DFT results

Formula; Space group; Method; Largest atomic moment [μB]; Magnetisation [T]; Size of the spin polarisation at Fermi level [%]; Lead of parallel spins over the best other order [meV per magnetic atom]
VNiSb; F-43m; r2SCAN meta-GGA; 1.91; 0.46; 100; 41